nitrided SiO2 on Si(001), Si atom (bonded to 2 O at 1.61 to 1.66 Å, 1 N at 1.74 Å and 1 Si at 2.36 Å; 1.1 Å into the amorphous SiO2 from the interface) in a stack
functional: r2SCAN ΔSCF on HSE06 geometries
remark: atoms' shifts narrowly missed their lab check; one small model of the interface; the frozen core made Si's shifts 12% too large in test molecules; includes this model's interface dipole
Si 2p core-level shift with respect to the mean binding energy in the silicon interior: 2.57 eV